{"compound": "hexagonal RbZnP", "space_group": "#194", "method": "DFT (PBEsol)", "heat of formation [eV atom⁻¹]": -0.41}
{"compound": "Cu2PdAuSn2", "space_group": "I4mm", "system": "1 + 1 superlattice", "method": "DFT (PBEsol)", "heat of formation [eV atom⁻¹]": -0.21}
{"compound": "hexagonal Ti₂ON", "space_group": "#189", "system": "superlattice period 1 + 1", "method": "SevenNet-l3i5 (machine-learned potential)", "heat of formation [eV atom⁻¹]": -2.04}
{"compound": "orthorhombic SrAg₂Pd", "space_group": "#63", "method": "vdW-DF2", "remark": "doubtful: it includes the strain energy of another functional's geometry", "heat of formation [eV atom⁻¹]": -0.43}